DFT results

| Formula | Symmetry | Method | Result | observed |
|---|---|---|---|---|
| manganese cobalt germanide Mn3CoGe4 | R3 | r2SCAN | density 7.90 g/cm³; energy above competing phases 131 meV/atom; cohesive energy 3.78 eV/atom; states at Fermi level 0.43 per eV per atom | - |
| MnIrZn intermetallic | I4mm | r2SCAN | density 12.54 g/cm³; cohesive energy 4.28 eV/atom; states at Fermi level 0.286 per eV per atom | - |
| manganese osmium vanadium oxide Mn2OsVO6 | P1 | r2SCAN+U | density 6.75 g/cm³ | - |
| AgSbI4 | P2/m | r2SCAN+rVV10 | density 5.59 g/cm³; energy above competing phases 15 meV/atom; cohesive energy 2.28 eV/atom | - |
| potassium tungsten bromide K2WBr6 | I4/m | r2SCAN+U | density 4.25 g/cm³; energy above competing phases -70 meV/atom | - |
| cubic Ba3AsI3 | - | r2SCAN+rVV10 | density 4.49 g/cm³; energy above competing phases 74 meV/atom; cohesive energy 3.84 eV/atom | - |
| sodium strontium vanadium arsenide Na3Sr3VAs4 | P63mc | r2SCAN | density 3.71 g/cm³; cohesive energy 3.21 eV/atom | - |
| zirconium cobalt trihydride | Cmcm | r2SCAN | density 6.37 g/cm³; energy above competing phases -62 meV/atom; cohesive energy 3.93 eV/atom; states at Fermi level 0.20 per eV per atom | density 6.5 g/cm³ |